Compound	Space group	Case	Method	Result
MnFe2Pd	Immm	(011) surface	DFT (r2SCAN)	surface energy 1.89 J/m²
VTcO4	I41md	-	DFT (r2SCAN)	density 5.65 g/cm³; energy above competing phases -4 meV/atom; cohesive energy 5.85 eV/atom
CdSiN2(210)	Pna21	-	DFT (r2SCAN)	surface energy 1.82 J/m²
Ti2AuGa	Cmcm	-	DFT (r2SCAN)	volume 16.3 Å³ per atom